compound & symmetry & system & functional & remark & result \\
\hline
Bi3SiS6 & Cmc21 & - & Boltzmann equation in r2SCAN+rVV10 & - & mean ratio of phonon line width to phonon frequency at 300 K (DFT-BTE, r2SCAN) 9.67 % \\
Ti4GeN2 & Cmcm & - & r²SCAN & - & phonon-limited resistivity at 300 K along the most conductive direction (r2SCAN, with any spin-orbit correction) 27.24 uOhm cm; phonon-limited mass resistivity at 300 K 243.4 μΩ cm g/cm³ \\
La3Pt4 & R-3 & - & r2SCAN+D4 & - & density 12.30 g/cc; E_hull (compound itself excluded from the hull) -4 meV atom⁻¹; total density of states (TDOS) at EF 0.46 per eV per atom \\
trigonal LaSc3(BO3)4 & - & temperature: 300, mass of: La, mass: 45.0 & Boltzmann equation in r2SCAN, with La's mass set to 45 & - & share of κ_lat due to interband phonon tunnelling at 300 K (r2SCAN, Boltzmann equation, mass substitution on one element) 19.84 %; four-phonon contribution to the total scattering rate of heat-carrying phonons at 300 K with one element's mass modified (BTE, r2SCAN) 24.6 %; phonon MFP at 50% κL accumulation at 300 K from the r2SCAN BTE with the atomic mass of one element modified 6.2 nm; r2SCAN phonon thermal conductivity in the a direction at 300 K from Boltzmann transport theory with one element's mass artificially altered 3.61 W/(m·K); r2SCAN lattice thermal conductivity κ_lat in the b direction at 300 K from the Boltzmann transport equation with one element's mass altered 3.61 W/(m·K); r²SCAN Boltzmann transport lattice thermal conductivity κ_lat along c at 300 K with an artificial mass for one element 3.50 W/(m·K) \\
SrNb2O4 & Pbcm & - & DD-r2SCANH with spin-orbit coupling & - & smallest vertical gap relative to the band gap Eg, both from DD-r2SCANH 0.32 eV \\
BiInO3 & Pna21 & - & HSE06 & without LO-TO splitting & maximum zone-center phonon frequency (no LO-TO splitting) 607 cm-1 \\
PbMn2Cl6 & P-31m & - & r2SCAN+U+rVV10 & - & net magnetic moment μ 0.00 μ_B/atom \\
Nb2Se & C2/m & - & phonons alone in r2SCAN, at 300 K & - & r2SCAN electron mean free path at 300 K 2.7 nm \\
BaSrMgP2 & Cmc21 & - & r2SCAN+rVV10 & - & density 3.66 g/cc; E_hull (compound itself excluded from the hull) 49 meV atom⁻¹; cohesive energy 3.82 eV atom⁻¹ \\
Ag2ZnSiO4 & Pc & - & r²SCAN & - & optical dielectric constant 4.06 \\
MnV2O5 & Cmcm & - & Boltzmann equation in r2SCAN+U & without scattering by spins & lattice thermal conductivity anisotropy κ_max/κ_min at 300 K (r2SCAN+U, BTE) 1.06; smallest principal value of the lattice thermal conductivity tensor at 300 K from the Boltzmann transport equation with r²SCAN+U 9.68 W/(m·K); average lattice thermal conductivity at 300 K (r2SCAN+U) 9.94 W/(m·K) \\
spinel ZnIn2O4 & - & gap: HSE06, wavelength: 532, thickness: 500 & an independent-particle absorption spectrum (r2SCAN, shifted to HSE06's gap) & - & theoretical absorption onset relative to the band gap 0.47 eV; index of refraction at 532 nm 2.04; double refraction for 532 nm light 0.000 \\
weberite-type La3NbO7 & Pnma & - & Boltzmann equation in r2SCAN & - & ratio of coherence conductivity κc to total lattice thermal conductivity κL at 300 K (BTE with the r2SCAN functional) 36.67 %; maximum-to-minimum directional phonon thermal conductivity ratio at 300 K from the r²SCAN functional 1.54; lattice thermal conductivity along the least conductive direction at 300 K (r2SCAN) 1.48 W/(m·K); average frequency-normalised phonon broadening at 300 K at the r2SCAN level 5.6 %; lattice thermal conductivity (κxx + κyy + κzz)/3 at 300 K (r2SCAN, BTE) 1.82 W/(m·K) \\
Zr3BeN & Cmcm & - & phonons alone in r2SCAN, at 300 K & - & electron MFP at 300 K (r²SCAN, incl. SOC correction if any) 2.8 nm; phonon contribution to the electrical resistivity at 300 K at the r2SCAN level, with any spin-orbit coupling (SOC) correction included 65.76 uOhm cm \\
Ho2SCl2 & R-3m & - & vdW-DF3-opt2 & - & cell volume per atom 23.0 Å3/atom \\
Mg2Al2Se4S & P-3m1 & - & vdW-DF3-opt2 & - & formation energy per atom -1.09 eV atom⁻¹ \\
GaSiO3 & P-31m & temperature: 300, mass of: Ga, mass: 27.0 & Boltzmann equation in the hybrid HSE06, with Ga's mass set to 27 & - & wave-like tunneling fraction of κL at 300 K from the HSE06 Boltzmann transport equation with one element's atomic mass altered 0.97 %; HSE06-BTE ratio of four-phonon to total scattering for heat-conducting modes at T = 300 K, with the mass of one atomic species altered 2.0 %; 50% heat accumulation mean free path Λ50 at 300 K from the Boltzmann transport equation (HSE06, mass substitution on one element) 214.4 nm; κL along a at 300 K (HSE06 BTE, one element's mass changed) 81.57 W/(m·K); BTE-calculated LTC along the b axis at 300 K using the HSE06 hybrid functional with one element assigned a different mass 81.57 W/(m·K); c-axis lattice thermal conductivity κl at T = 300 K from Boltzmann transport with the HSE06 hybrid functional and a modified mass for one element 35.56 W/(m·K) \\
colquiriite-type LiCaCrF6 & - & - & r2SCAN+U & - & formation energy per atom -3.51 eV atom⁻¹ \\
Ca4TeSe3 & R3m & - & r²SCAN & - & net magnetic moment μ 0.00 μ_B/atom \\
ScAu2 & I4/mmm & - & r2SCAN, from the optical spectrum & - & Drude plasma frequency 4.61 eV \\
HgIn4P4S & R3m & - & r2SCAN+rVV10 & - & density 5.31 g/cc; E_hull (compound itself excluded from the hull) 26 meV atom⁻¹; cohesive energy 3.20 eV atom⁻¹ \\
Ba2YF7 & C2/c & - & r²SCAN & - & net magnetic moment μ 0.00 μ_B/atom \\
Ag2CuRuO4 & P2/m & - & r2SCAN+U & - & density 7.27 g/cc; E_hull (compound itself excluded from the hull) 9 meV atom⁻¹ \\
Ca5Ir6O18 & Im-3 & - & r²SCAN & - & shear modulus of elasticity 49 GPa; modulus of elasticity 128 GPa \\